Calculated properties

crystal & system & theory & remark & energy of the heaped or upright form less the flat-lying form [eV] \\
\hline
a 5-atom Mo cluster on θ-TaN(0001), with a full layer of NH in the places of the next N & unreacted with the surface & RPBE & the same calculation in r2SCAN+rVV10 missed its lab check; a much lower form may have been missed; rests on an intact structure that is metastable against reacting with the surface; an idealized termination & -3.51 \\
In_4 adsorbed on the (2×2) O(hcp)/Ru(0001) surface at 0.25 ML O coverage & unreacted with the surface & PBEsol & the same calculation in r2SCAN+rVV10 missed its lab check & 0.63 \\
α-Al$_{2}$O$_{3}$(0001)-supported Ag_5 cluster (bare support) & unreacted with the surface & rev-vdW-DF2 & the same calculation in r2SCAN+rVV10 missed its lab check; the flat form isn't level & 0.27 \\
cluster of 3 In atoms on the bare monoclinic HfO$_{2}$($\bar{1}$11) surface & unreacted with the surface & r2SCAN+rVV10 & this method missed its lab check; the heaped form may be barely stable, or a saddle & 0.69 \\
Cu 4-atom cluster on dimerized Si(100)-(2×1) carrying a single H on every dimer atom & unreacted with the surface & HSE06+D3(BJ)//r2SCAN+rVV10 & the same calculation in r2SCAN+rVV10 missed its lab check; an atom lies within the surface; rests on an intact structure that is metastable against reacting with the surface; the flat form isn't level & 0.13 \\
a 5-atom Rh cluster on TiN(111), with a full layer of O in the places of the next N & unreacted with the surface & RPBE & the same calculation in r2SCAN+rVV10 missed its lab check; rests on an intact structure that is metastable against reacting with the surface; the program warned about an electronic state; an idealized termination & -0.92 \\
Ir_5 cluster supported on bare rutile TiO$_{2}$(110) & unreacted with the surface & PBEsol & the same calculation in r2SCAN+rVV10 missed its lab check; depends on the slab's thickness & -1.38 \\
cluster of 3 W atoms on freestanding single-layer MoS$_{2}$ with one S vacancy per 16 top-layer S sites & unreacted with the surface & r2SCAN+rVV10 & this method missed its lab check; rests on an intact structure that is metastable against reacting with the surface; the flat form isn't level & 0.85 \\
a 4-atom Au cluster on Pt(111) & unreacted with the surface & r2SCAN+rVV10 & this method missed its lab check; a larger cell may hold a lower, longer shape; the program warned about an electronic state & 0.44 \\
Co_3 on clean GaN(10$\bar{1}$0) & unreacted with the surface & r2SCAN+rVV10 & this method missed its lab check; a much lower form may have been missed & 1.75 \\
tungsten cluster (2 atoms) on SiO$_{2}$ (α-cristobalite, (101) surface, 4.9 NH$_{2}$ per nm²) & unreacted with the surface & HSE06+D3(BJ)//r2SCAN+rVV10 & the same calculation in r2SCAN+rVV10 missed its lab check; rests on an intact structure that is metastable against reacting with the surface; the surface is metastable, as it has a lower form; the flat form isn't level & -0.15 \\
a 4-atom Rh cluster on monolayer h-BN & unreacted with the surface & r2SCAN+rVV10 & this method missed its lab check & -0.79 \\
a 4-atom In cluster on bare tetragonal W2N(001), of the β-Mo2N type & unreacted with the surface & PBEsol & the same calculation in r2SCAN+rVV10 missed its lab check; the surface is metastable, as it has a lower form & 0.80 \\
a 6-atom Mn cluster on graphene & unreacted with the surface & r2SCAN+rVV10 & this method missed its lab check; the flat form may be barely stable, or a saddle & -2.01 \\
Sn_4 cluster on monolayer WSe$_{2}$ & unreacted with the surface & r2SCAN+rVV10 & this method missed its lab check; the flat form isn't level & 0.75 \\
Rh_3 cluster on monolayer WS$_{2}$ & unreacted with the surface & rev-vdW-DF2 & the same calculation in r2SCAN+rVV10 missed its lab check & 0.41 \\
a 5-atom Ir cluster on Mo(110) & unreacted with the surface & PBEsol & the same calculation in r2SCAN+rVV10 missed its lab check & 2.61 \\
Cu_6 cluster on monolayer MoSe$_{2}$ & unreacted with the surface & rev-vdW-DF2 & the same calculation in r2SCAN+rVV10 missed its lab check & -0.15 \\
5-atom silver cluster on the (111) surface of aluminum & unreacted with the surface & r2SCAN+rVV10 & this method missed its lab check & 0.46 \\
Ag_4 on clean NiAl(110) & unreacted with the surface & RPBE & the same calculation in r2SCAN+rVV10 missed its lab check; a larger cell may hold a lower, longer shape & 0.20 \\